| compound | system | theory | result |
|---|---|---|---|
| Cp adsorbed on Al/Ni-terminated NiAl(110) precovered with 2.4 Ni(Cp) per nm² | 1.64 nm² surface supercell | rev-vdW-DF2 | shortest C–Ni bond length between adsorbate and surface 2.09 Å; shortest C–Al bond length between adsorbate and surface 2.16 Å; maximum C-C bond length within the adsorbate 1.48 Å |
| CH3N(C)CH2CNC adsorbed on Ni(111) | - | rev-vdW-DF2 | shortest C–Ni bond length between adsorbate and surface 1.83 Å; shortest N–Ni bond length between adsorbate and surface 2.21 Å; longest carbon-nitrogen bond length in the adsorbate 1.46 Å; C–C bond length in the adsorbate 1.53 Å |
| CH3N(C)CH2* on the Ni-terminated δ-Ni2Si(100) surface (axes b < a < c) | - | rev-vdW-DF2 | shortest C–Ni bond length between adsorbate and surface 1.85 Å; shortest C–Si bond length between adsorbate and surface 2.35 Å; longest carbon-nitrogen bond length in the adsorbate 1.46 Å; longest carbon-hydrogen bond length in the adsorbate 1.11 Å |